- amorphous InGaZnO4 of low density (5.53 g/cm³), O atom (bonded to 1 In, 1 Ga and 1 Zn; to 1 In, 1 Ga and 2 Zn without the defect; 2.74 Å from the defect) at an O vacancy holding one H (charge +1; as H on metal; the missing O was bonded to 2 In and 1 Ga; nearest metals In at 2.0 Å, In at 2.2 Å, Ga at 2.9 Å, Ga at 3.1 Å and Zn at 3.2 Å): LAK on r²SCAN geometries (remark: such values missed their lab check; a learned potential made the glass) C_Q(¹⁷O) 3.68 MHz